Calculated properties

Te-doped GaSb (F-43m, 5.5×10²⁰ cm⁻³, 3.12% of Sb sites substituted) (neutral dopants in a periodic supercell, lattice constants fixed at the undoped r2SCAN+rVV10 values, without SOC) was studied in LAK on r²SCAN geometries (remark: the same calculation in HSE06 missed its lab check), where its band-filling shift of the absorption edge for as many electrons in the rigid bands of the dopant-free host equals 0.501 eV, its electron optical mass (pristine host, rigid-band model, same carrier concentration) equals 0.178 m0 and its unscreened Drude plasma frequency of the pure host with equivalent rigid-band electron doping equals 2.06 eV.

Within LAK on r²SCAN geometries, Cl-doped ZnTe (F-43m, 2.8×10²⁰ cm⁻³, 1.56% of Te sites substituted) (neutral dopants in a periodic supercell, lattice constants fixed at the undoped r2SCAN+rVV10 values, without SOC) (remark: the same calculation in HSE06 missed its lab check) is found to have a band-filling shift of the absorption edge for as many electrons in the rigid bands of the dopant-free host of 0.435 eV, an electron optical mass (pristine host, rigid-band model, same carrier concentration) of 0.234 m0 and an unscreened Drude plasma frequency of the pure host with equivalent rigid-band electron doping of 1.28 eV.